PBE gives an Ag_Ni center in monoclinic FeNi₄ (No. 12) (1 in every 24 substituted) a unit cell dimension a of 7.968 Å, a lattice parameter b of 3.564 Å, a cell parameter along the c axis of 5.633 Å, an average distance from the impurity site to the 12 nearest atoms of 2.592 Å and a per-atom volume change ΔV/V0 of 2.106 %. PET-MAD-S 1.6 (machine-learned potential) predicts that a (112̄0)-oriented rhombohedral ordered Si₀.₅Ge₀.₂₅Sn₀.₂₅ surface (No. 160) (4.1 Å slab, dangling bonds saturated with H) has a surface formation energy with respect to the bulk and H₂ molecules of 0.277 J m-2. r2SCAN+rVV10 gives a (0001)-oriented rhombohedral HfNi₃ surface (No. 166) (19.0 Å thick film) an electron work function of 4.7 eV. PBEsol predicts that trigonal ordered Si₁.₅Ge₀.₅C (No. 156) has an elastic stiffness c33 of 366.1 GPa and an elastic stiffness c44 of 22.58 GPa. GLLB-SC gives Mg4Zn4Te5Se3 (Pm) a hole effective mass (harmonic mean over directions) of 0.433 mₑ. r2SCAN gives a V_N[0] center (next to 3 Ga and 3 Sc) in orthorhombic ordered Sc₀.₅Ga₀.₅N (No. 74) (32 atoms per supercell) a theoretical largest energy gap near the Fermi level of 0.221 eV and a theoretical HOMO-LUMO gap of 0.000 eV. PBE gives a (100)-oriented orthorhombic Ag₃Cl₂Br surface (No. 71) (4.0 Å thick film) a VBM depth below vacuum of 5.9 eV. LDA gives an atomically thin sheet of tetragonal PbF₄ (lead tetrafluoride) (No. 139) (2 monolayers) a VBM depth below vacuum of 10.9 eV. optB86b-vdW gives HfTiTe4 (P-3m1) a DOS within ~0.4 eV of EF of 0.399 states/eV per atom. LDA predicts that a V_Si[0] center (site 1 of 4) in trigonal Sn₂Si₄C₅Ge (No. 156) (36 atoms per supercell, pure elements as reference) (remark: doubtful: it includes the strain energy of another functional's geometry) has a formation energy E_f of -0.2 eV. LDA predicts that the (100) surface of PtNiSi2 (Pmn21) (3.5 Å film) (remark: doubtful: it includes the strain energy of another functional's geometry) has a surface energy of 1.9 J m-2. PET-OMat-S (machine-learned potential) predicts that monoclinic Pt₂PdNiSi₄ (No. 6) has a bulk modulus of 162 GPa. PBEsol predicts that a (112̄0)-oriented hexagonal TaSnS₂ surface (No. 194) (6.6 Å thick film) has a surface energy of 1.2 J m-2. MACE-MPA-0+D3(BJ) (machine-learned potential) gives orthorhombic HfZrN₂Br₂ (No. 25) a volume per atom of 21 A^3/atom. PBEsol gives a V_Ga[0] center in tetragonal Ga₂Al₂PAs₃ (No. 115) ((001) biaxial strain ε = +0.5% (indexed on the ordered crystal's axes), 32 atoms per cell, elemental reference states) a formation energy E_f of 3.5 eV. PBEsol gives a Si_C center (next to 2 Ta and 4 W) in orthorhombic TaWCN (No. 25) (12.5% Si substitution) a DOS within ~0.4 eV of EF of 0.133 states/eV per atom.